First-principles data

Mg₄ZnO₅ [C2/m], free carriers (electrons); HSE06+SOC; absolute Seebeck coefficient S(T = 300 K) at doping level N = 1e+18 cm⁻³ -357 uV/K; absolute Seebeck coefficient S(T = 300 K) at doping level N = 1e+19 cm⁻³ -171 uV/K; absolute Seebeck coefficient S(T = 300 K) at doping level N = 1e+20 cm⁻³ -48 uV/K